Computed values

compound  symmetry  case  method  remark  result
orthorhombic ZnGeN2  -  boron at the germanium position, 1 in 8  DFT (r2SCAN)  -  substitution energy 1.2 eV
Y2PdCuAl4  #38  -  DFT (PBEsol)  -  energy of formation -0.7 eV/atom
Zr5SnGe2  Fmmm  Al substituting for Sn, 1 in 4  DFT (r2SCAN)  -  density of states within about 0.4 eV of the Fermi level 0.925 states/eV per atom
YbPd2  Fd-3m  -  DFT (PBEsol)  doubtful: two programs disagree under PBEsol  volume 18 Å³/atom